## K2S5 (space group P212121), holes
HSE06 with spin–orbit coupling results
peak τ-scaled power factor σS²/τ at 300 K: 5.3 ×10¹⁰ W/(m K² s)
peak τ-scaled power factor σS²/τ at 600 K: 7.1 ×10¹⁰ W/(m K² s)
peak τ-scaled power factor σS²/τ at 900 K: 8.0 ×10¹⁰ W/(m K² s)

## LaMoN3 (space group #15), n-type carriers
r²SCAN with spin–orbit coupling results
peak τ-scaled power factor σS²/τ at 300 K: 15 ×10¹⁰ W/(m K² s)
peak τ-scaled power factor σS²/τ at 600 K: 17 ×10¹⁰ W/(m K² s)
peak τ-scaled power factor σS²/τ at 900 K: 20 ×10¹⁰ W/(m K² s)

## HoOCl (space group #129), n-type carriers
HSE results
(S²σ/τ)_max at T = 300 K subject to abs(S) ≥ 100 μV/K: 6.9 ×10¹⁰ W/(m K² s)

## CaPd2F6 (space group C2/c), electrons
HSE06 with spin–orbit coupling results
peak τ-scaled power factor σS²/τ at 300 K: 13 ×10¹⁰ W/(m K² s)
peak τ-scaled power factor σS²/τ at 600 K: 24 ×10¹⁰ W/(m K² s)
peak τ-scaled power factor σS²/τ at 900 K: 31 ×10¹⁰ W/(m K² s)

## BiNb3O9 (space group P21/m), holes
HSE06 with spin–orbit coupling results
peak τ-scaled power factor σS²/τ at 300 K: 12 ×10¹⁰ W/(m K² s)
peak τ-scaled power factor σS²/τ at 600 K: 20 ×10¹⁰ W/(m K² s)
peak τ-scaled power factor σS²/τ at 900 K: 24 ×10¹⁰ W/(m K² s)

## orthorhombic perovskite LaScO3, n-type carriers
HSE06 with spin–orbit coupling results
(S²σ/τ)_max at T = 300 K subject to abs(S) ≥ 100 μV/K: 5.6 ×10¹⁰ W/(m K² s)

## BaAg2SnSe2S2 (space group #5), p-type transport
r²SCAN with spin–orbit coupling results
remark: The undoped crystal's own electrons and holes change the coefficient by 10 μV/K or more up to 10¹⁸ per cm³ at 900 K, and the second set's often at heavier doping and lower temperature too. Those values hang on the gap, and on giving electrons and holes the same relaxation time. r2SCAN usually makes a gap too narrow. HSE06 gives these bands a gap of 1.14 eV
peak τ-scaled power factor σS²/τ at 300 K: 2.9 ×10¹⁰ W/(m K² s)
peak τ-scaled power factor σS²/τ at 600 K: 8.0 ×10¹⁰ W/(m K² s)
peak τ-scaled power factor σS²/τ at 900 K: 14 ×10¹⁰ W/(m K² s)

## kieserite (MgSO4·H2O), p-type transport
HSE06 with spin–orbit coupling results
remark: The holes are so heavy that they may hop rather than move in bands, which the calculation assumes
peak τ-scaled power factor σS²/τ at 300 K: 8.6 ×10¹⁰ W/(m K² s)
peak τ-scaled power factor σS²/τ at 600 K: 14 ×10¹⁰ W/(m K² s)
peak τ-scaled power factor σS²/τ at 900 K: 17 ×10¹⁰ W/(m K² s)

## cubic perovskite RbCaH3, n-type carriers
r²SCAN with spin–orbit coupling results
peak τ-scaled power factor σS²/τ at 300 K: 9.1 ×10¹⁰ W/(m K² s)
peak τ-scaled power factor σS²/τ at 600 K: 25 ×10¹⁰ W/(m K² s)
peak τ-scaled power factor σS²/τ at 900 K: 45 ×10¹⁰ W/(m K² s)

## Sr2ScO3F (space group #129), n-type carriers
r²SCAN with spin–orbit coupling results
peak τ-scaled power factor σS²/τ at 300 K: 2.9 ×10¹⁰ W/(m K² s)
peak τ-scaled power factor σS²/τ at 600 K: 7.3 ×10¹⁰ W/(m K² s)
peak τ-scaled power factor σS²/τ at 900 K: 17 ×10¹⁰ W/(m K² s)

## Li3AlN2 (space group Ia-3), holes
r²SCAN with spin–orbit coupling results
peak τ-scaled power factor σS²/τ at 300 K: 35 ×10¹⁰ W/(m K² s)
peak τ-scaled power factor σS²/τ at 600 K: 43 ×10¹⁰ W/(m K² s)
peak τ-scaled power factor σS²/τ at 900 K: 45 ×10¹⁰ W/(m K² s)

## MgCdSe2 (space group R3m), holes
HSE06 with spin–orbit coupling results
(S²σ/τ)_max at T = 300 K subject to abs(S) ≥ 100 μV/K: 6.3 ×10¹⁰ W/(m K² s)